A carbon-for-nitrogen substitution (C_N) (site 3 of 4) in ordered Hf0.875Zr0.125N (P-1) (substitution level 1/16) was studied in MACE-MPA-0 (machine-learned potential), where its substitution energy equals 1.08 eV.
S substituting for Se (site 2 of 2) in Y6Ge2SbSe3 (P-1) (1 in 12) was studied in MACE-MPA-0 (machine-learned potential), where its substitution energy equals -0.12 eV.
A lead-for-titanium substitution (Pb_Ti) (10-fold site) in Ti3Cu4 intermetallic (I4/mmm) (substitution level 1/15) was studied in DFT-r2SCAN, where its substitution energy equals 1.49 eV.
Al substituting for Cu in Cu2SiTe4 (P-42m) (1 in 8) was studied in BEEF-vdW (remark: doubtful: it includes the strain energy of another functional's geometry), where its substitution energy equals -1.17 eV.
Within SevenNet-l3i5 (machine-learned potential), Pb substituting for Al in Ag3Al (C2/m) (1 in 8) is found to have a substitution energy of 0.57 eV.
An antimony-for-bismuth substitution (Sb_Bi) (site 2 of 3) in BaSrMg2Bi4 intermetallic (I4mm) (substitution level 1/20) was studied in DFT-HSE06 (remark: doubtful: it includes the strain energy of another functional's geometry), where its substitution energy equals -0.31 eV.
Within DFT-r2SCAN, Sc substituting for Ca (17-fold site) in CaSi3 (I4/mmm) (1 in 16) is found to have a substitution energy of 0.17 eV.
A bismuth-for-selenium substitution (Bi_Se) in MgZn5S5Se (P3m1) (substitution level 1/4) was studied in r2SCAN+D3(BJ)-ATM, where its substitution energy equals 3.30 eV.
Within r2SCAN+D3(BJ), Mo substituting for W (next to 2 S and 4 Se) in W3ReSSe7 (P1) (1 in 6) (remark: doubtful: the cells may differ in a second way, such as a distortion that only some of them made, so their differences needn't come from the stated change) is found to have a substitution energy of -0.51 eV.
Within DFT-PBEsol, P substituting for Te in Zr3Te (P4/mmm) (1 in 8) is found to have a substitution energy of -0.43 eV.
Within DFT-PBEsol, Si substituting for Sn in BaAu2AlSn (Cmme) (1 in 6) is found to have a substitution energy of 0.63 eV.
A substitutional manganese atom (Mn_Ag) in hcp silver (substitution level 1/36) was studied in DFT-PBEsol (remark: doubtful), where its substitution energy equals 0.77 eV.
Within DFT-r2SCAN, a germanium-for-carbon substitution (Ge_C) (site 2 of 2) in Ti4C3O (Cmmm) (substitution level 1/12) is found to have a substitution energy of 4.05 eV.
Within rVV10, Pt substituting for Sb (3-fold site) in stibnite Sb2S3 (Pnma) (1 in 16) is found to have a substitution energy of 1.02 eV.
A manganese-for-copper substitution (Mn_Cu) in NpCu2Ge2 (neptunium copper germanide) (I4/mmm) (substitution level 1/10) was studied in DFT-PBEsol, where its substitution energy equals 0.57 eV.
Within r2SCAN+SOC, a selenium-for-tellurium substitution (Se_Te) in nickel(II) telluride (R3m) (substitution level 1/15) (remark: doubtful: it includes the strain energy of another functional's geometry) is found to have a substitution energy of -0.14 eV.
Within DFT-PBEsol, a beryllium-for-magnesium substitution (Be_Mg) in magnesium germanium arsenide (I-42d) (substitution level 1/10) is found to have a substitution energy of 0.78 eV.
An arsenic-for-gold substitution (As_Au) in NiAuTe4 (nickel gold telluride) (P2/m) (substitution level 1/4) was studied in MACE-MPA-0 (machine-learned potential), where its substitution energy equals 0.58 eV.
Within DFT-r2SCAN, a niobium-for-titanium substitution (Nb_Ti) (next to 2 Co, 4 Cu and 8 Ti) in Ti2CoCu intermetallic (P4mm) (substitution level 1/16) is found to have a substitution energy of 0.19 eV.
Within DFT-HSE06, a nickel-for-palladium substitution (Ni_Pd) in PtPdSi (platinum palladium silicide) (Pnma) (substitution level 1/8) is found to have a substitution energy of 0.89 eV.
Within DFT-r2SCAN, Cd substituting for Ir (site 1 of 2) in FeIr3 (P4/mmm) (1 in 24) (remark: doubtful: it includes the strain energy of another functional's geometry) is found to have a substitution energy of 0.94 eV.
Within DFT-PBEsol, C substituting for S in Cu2ZnSnS4 (I-4) (1 in 16) is found to have a substitution energy of 4.13 eV.
A lead-for-silicon substitution (Pb_Si) (4-fold site) in CaNiSi2 (calcium nickel silicide) (C2/c) (substitution level 1/16) was studied in DFT-HSE06, where its substitution energy equals 1.64 eV.
An antimony-for-zirconium substitution (Sb_Zr) in m-zirconia (substitution level 1/16) was studied in r2SCAN+D3(BJ)-ATM, where its substitution energy equals 8.06 eV.